oxygen vacancy with 2 incorporated hydrogen atoms near the interface of amorphous Al2O3 on amorphous InGa3Zn2O8, 1.1 Å into the a-InGa3Zn2O8 from interface 1
functional: HISS
remark: one site in one model; shallow levels aren't counted; the passivant doesn't stay bonded at the defect; includes a wider rearrangement of the stack
q(E_F = E_VBM), a-InGa3Zn2O8: 4 e
defect charge state with the Fermi level at the conduction band edge of amorphous InGa3Zn2O8: 2 e

oxygen vacancy with 2 incorporated hydrogen atoms near the interface of amorphous HfO2 on amorphous InGa3Zn2O8, 2.5 Å into the a-InGa3Zn2O8 from interface 1
functional: TASK
remark: one site in one model; shallow levels aren't counted; the passivant doesn't stay bonded at the defect; includes a wider rearrangement of the stack
q(E_F = E_VBM), a-InGa3Zn2O8: 4 e
defect charge state with the Fermi level at the conduction band edge of amorphous InGa3Zn2O8: 2 e